Computed values

AlN (aluminum nitride), Ti<sub>Al</sub>-Y<sub>Al</sub>, charge 0, spin 1/2, about Cs symmetry, nucleus: Al with 4 N at 1.87 to 1.91 Å, 2.95 Å from the atom with the most spin, mean of 2 alike by r2SCAN on HSE06 geometries => e²qQ/h of ²⁷Al -2.70 MHz, site spin magnetisation (Voronoi-cell integration) 0.004 electrons
corundum (alumina), Pt<sub>i</sub>, charge +1, spin 1/2, about C1 symmetry, nucleus: Al with 4 O at 1.75 to 1.95 Å and 1 Pt at 2.19 Å, 2.19 Å from the atom with the most spin by r2SCAN on HSE06 geometries => e²qQ/h of ²⁷Al -13.4 MHz, site spin magnetisation (Voronoi-cell integration) -0.016 electrons
monoclinic hafnium oxide in P2<sub>1</sub>/c, Al<sub>Hf</sub>-Cu<sub>i</sub>, charge +1, spin 1/2, about C1 symmetry, nucleus: Al with 5 O at 1.79 to 2.13 Å and 1 Cu at 2.49 Å, part of the defect, 2.49 Å from the atom with the most spin by r2SCAN on HSE06 geometries => e²qQ/h of ²⁷Al 6.20 MHz, site spin magnetisation (Voronoi-cell integration) -0.004 electrons
rutile TiO2 in P42/mnm, Al on Ti's site next to interstitial H, charge -1, spin 1/2, about C1 symmetry, nucleus: Al with 6 O at 1.87 to 1.97 Å, part of the defect, 3.49 Å from the atom with the most spin by DD-PBE0 on HSE06 geometries (remark: the sign means little, as η is near 1) => e²qQ/h of ²⁷Al 3.31 MHz
bixbyite indium oxide, Al<sub>In</sub>-Mo<sub>In</sub>, charge +1, spin 1, on the In site with 6 O at a mean 2.18 Å and the In site with 6 O at a mean 2.19 Å, about C1 symmetry, nucleus: Al with 6 O at 1.94 to 2.15 Å, part of the defect, 3.3 Å from the atom with the most spin by r2SCAN on HSE06 geometries => e²qQ/h of ²⁷Al 4.66 MHz, site spin magnetisation (Voronoi-cell integration) 0.007 electrons
C (carbon) in Fd-3m, Al<sub>C</sub>-Mg<sub>C</sub>, charge +1, spin 1, about C3v symmetry, nucleus: Al with 9 C at 1.78 to 2.11 Å and 1 Mg at 2.12 Å, part of the defect, 3.63 Å from the atom with the most spin by DD-PBE0 on HSE06 geometries => e²qQ/h of ²⁷Al 11.0 MHz, site spin magnetisation (Voronoi-cell integration) 0.002 electrons
MgO (magnesium oxide), Al<sub>Mg</sub>-Ti<sub>Mg</sub>, charge 0, spin 3/2, about C2v symmetry, nucleus: Al with 6 O at 1.91 to 1.99 Å, part of the defect, 3.0 Å from the atom with the most spin by PBEsol on HSE06 geometries (remark: not a gapped ground state in this method) => e²qQ/h of ²⁷Al 2.22 MHz, site spin magnetisation (Voronoi-cell integration) 0.015 electrons
tetragonal strontium titanate in I4/mcm, Al<sub>Ti</sub>-V<sub>O</sub>, charge +2, spin 1/2, on the O site with 4 Sr and 2 Ti at a mean 2.49 Å, about C1 symmetry, nucleus: Al with 5 O at 1.78 to 1.85 Å, part of the defect, 1.84 Å from the atom with the most spin by PBEsol on HSE06 geometries (remark: some of the distortion may be the host's own) => e²qQ/h of ²⁷Al 5.44 MHz, site spin magnetisation (Voronoi-cell integration) -0.010 electrons
h-boron nitride, Al<sub>B</sub>-Si<sub>B</sub>, at the measured lattice, charge 0, spin 1/2, about C1 symmetry, nucleus: Al with 4 N at 1.75 to 2.07 Å, part of the defect, 2.78 Å from the atom with the most spin by PBEsol on HSE06 geometries => e²qQ/h of ²⁷Al 18.0 MHz, site spin magnetisation (Voronoi-cell integration) 0.003 electrons
monoclinic ZrO2 in P21/c, Al on Zr's site next to F on O's site, charge +1, spin 1/2, on the O site with 3 Zr at a mean 2.09 Å, about C1 symmetry, nucleus: Al with 5 O at 1.85 to 1.98 Å, part of the defect, 2.93 Å from the atom with the most spin by r2SCAN on HSE06 geometries (remark: a lower, rearranged state exists) => e²qQ/h of ²⁷Al 9.74 MHz, site spin magnetisation (Voronoi-cell integration) -0.004 electrons